DFT results

CCSD(T)//ωB97X-D3(BJ) predicts that the ionizing collision of an electron with a free AsF₂ molecule producing AsF + F⁺ + 2e (remark: not checked against measurements) has a thermodynamic threshold energy at 0 K of 21.87 eV.